Simulation summary

B2AsSb (P-4m2) by PBEsol -> calculated band gap E_g 0.74 eV
cubic RbGeI₃ (#221) by GW (G₀W₀@PBE) -> calculated band gap E_g 0.75 eV
vacancy-ordered double perovskite Cs₂PdBr₆ (#225) by HSEsol -> calculated band gap E_g 1.54 eV; vs experimental value: band gap 1.6 eV (indirect)
monoclinic CoCu₂Au₃In₆ (#10) by PBEsol -> calculated band gap E_g 0.00 eV
Ge2STe (Pm), +1.6% biaxial strain in the (100) plane by HSE06 -> calculated band gap E_g 0.55 eV
orthorhombic Ti₂NbCN₂ (#38), -1% biaxial strain in the (100) plane by PBE -> calculated band gap E_g 0.00 eV
rhombohedral CdZnSn₂O₆ (#146) by PBEsol -> calculated band gap E_g 1.01 eV
MoSSe, nanosheet, +3.6% uniaxial strain along a shortest lattice vector, other dimensions held by HSE06 -> calculated band gap E_g 1.68 eV
tetragonal Sr₂HfSnO₆ (#87) by PBE0 -> calculated band gap E_g 6.69 eV
InAlPAs (Pmm2) by PBEsol -> calculated band gap E_g 0.78 eV
HfSi2O6 (C222) by HSE06@PBE -> calculated band gap E_g 6.64 eV
trigonal Zr₂S₃Se (#156) by HSE06@PBE -> calculated band gap E_g 1.33 eV
Hf₂Zr₂Se₄Te₃S, nanosheet, +2% uniaxial strain along a shortest lattice vector by PBE (remark: doubtful: the gap is so narrow that the bands may be crossed or inverted) -> calculated band gap E_g 0.10 eV
HfZrO4 (Pc), at 4 GPa by PBEsol -> calculated band gap E_g 3.87 eV
Cd6PAs3 (R-3m) by HSE03 -> calculated band gap E_g 0.00 eV
SnSTe, nanosheet, on the lattice of MoSTe by PBE -> calculated band gap E_g 0.00 eV
tetragonal BaRh₂B₂ (#139) by LDA (VWN) -> calculated band gap E_g 0.00 eV
monoclinic Ti₃MoSi₄ (#6) by PBE -> calculated band gap E_g 0.00 eV
hexagonal MoTaTe₄ (#187) by TPSS -> calculated band gap E_g 0.00 eV
hexagonal SnGe₃ (#187) by PBE -> calculated band gap E_g 0.00 eV
monoclinic InAlGa₂O₆ (#8) by SCAN -> calculated band gap E_g 2.59 eV
SnPt2S6, sheet by GLLB-SC -> calculated band gap E_g 2.42 eV
Pb2Zr2N3Br3 (Pmm2) by r2SCAN -> calculated band gap E_g 0.00 eV
trigonal Cd₂SSe (#156), +1.5% biaxial strain in the (11-20) plane by HSE06@PBE -> calculated band gap E_g 1.43 eV
Al2SeS (P-6m2) by HSE06 -> calculated band gap E_g 1.84 eV
Cu2O3 (Pn-3m) by TPSS -> calculated band gap E_g 0.00 eV
monoclinic NiAu (#12), -1% biaxial strain in the (100) plane by PBE -> calculated band gap E_g 0.00 eV
GaAs, -3% uniaxial strain along [001], other dimensions held by GW (G₀W₀@PBE) -> calculated band gap E_g 1.01 eV; vs experimental value: unstrained GaAs (zincblende, F-43m): band gap 1.43 eV
orthorhombic CoNi₃Si₈ (#65), +4.5% shear strain between [100] and [001] by r2SCAN -> calculated band gap E_g 0.00 eV
cubic Fe₃Al (#221), at 12 GPa by PBEsol -> calculated band gap E_g 0.00 eV; vs experimental value: Fe3Al (Fm-3m) at ambient pressure: band gap 0 eV (metallic, no gap)
cubic Au₃Cd (#221), at 12 GPa by SCAN -> calculated band gap E_g 0.00 eV
A-type Y₂O₃, +4.5% shear strain between [11-20] and [0001] by HSE06@PBE -> calculated band gap E_g 5.93 eV; vs experimental value: unstrained Y2O3 (Ia-3): band gap 5.6 eV (approximate value)